First-principles data

MgHgZn2S4 [R3m] by DFT-r2SCAN => conduction-band effective mass 0.18 m_0
triclinic GaCsTe2 [P-1] by vdW-DF3-opt2 => conduction-band effective mass 0.50 m_0
MgZn5S4Se2 [P3m1] by DFT-r2SCAN => conduction-band effective mass 0.19 m_0
rhombohedral Be4NaP3 [R-3m] by DFT-r2SCAN => conduction-band effective mass 0.35 m_0